DFT results

## cubic FeS₂(100) deposited on orthorhombic FeP₂(101)
r2SCAN+rVV10 with HSE06 band edges results
valence offset (film less substrate): -0.99 eV
conduction offset (film less substrate): -0.37 eV

## zircon GdVO₄(110) deposited on SiO₂(001) (P4₁2₁2)
r2SCAN+rVV10 with HSE06 band edges results
remark: 4f levels left out
valence offset (film less substrate): -0.19 eV
conduction offset (film less substrate): -3.28 eV

## Fm-3m NaI(100) on Fm-3m MgO(100)
r2SCAN+rVV10 with HSE06 band edges results
valence offset (film less substrate): 0.40 eV
conduction offset (film less substrate): -1.83 eV

## SiO₂(001) (P4₁2₁2) deposited on tetragonal Zr₃GeO₈(001)
r2SCAN+rVV10 with HSE06 band edges results
valence offset (film less substrate): -0.86 eV
conduction offset (film less substrate): 0.98 eV

## tetragonal ZnSnP₂(110) deposited on tetragonal AlInAs₂(100) [zincblende (110)]
r2SCAN+rVV10 with dielectric-dependent hybrid r2SCAN band edges results
remark: not checked against measurements
valence offset (film less substrate): -0.11 eV
conduction offset (film less substrate): 0.08 eV

## P42/nmc ZrO2(100) on P-3m1 Nd2O2S(0001)
r2SCAN+rVV10 with HSE06 band edges results
remark: 4f levels left out
valence offset (film less substrate): -1.31 eV
conduction offset (film less substrate): 0.49 eV

## Pnma GeS(001) on P42/mnm RuIn3(101)
r2SCAN+rVV10 with HSE06 band edges results
valence offset (film less substrate): -0.73 eV
conduction offset (film less substrate): 0.40 eV

## cubic La₂O₃(110) deposited on tetragonal Si₃Ge(112) [diamond structure (110)]
r2SCAN+rVV10 with HSE06 band edges results
valence offset (film less substrate): -3.42 eV
conduction offset (film less substrate): 0.67 eV

## tetragonal CuGaTe₂(110) deposited on cubic InAs(110)
r2SCAN+rVV10 with dielectric-dependent hybrid r2SCAN band edges results
valence offset (film less substrate): 0.32 eV

## tetragonal Ga₂AsP(001) [zincblende (100)] deposited on cubic AlP(100), fit 2
r2SCAN+rVV10 with dielectric-dependent hybrid r2SCAN band edges results
remark: not checked against measurements
valence offset (film less substrate): 1.04 eV
conduction offset (film less substrate): 0.34 eV

## half-Heusler NbFeSb(110) deposited on cubic ZnTe(110)
r2SCAN+rVV10 with HSE06 band edges results
valence offset (film less substrate): 0.71 eV
conduction offset (film less substrate): -0.06 eV

## Fd-3m Co3O4(100) on Fm-3m BaO(100)
r2SCAN+rVV10 with HSE06 band edges results
valence offset (film less substrate): -0.91 eV
conduction offset (film less substrate): -0.93 eV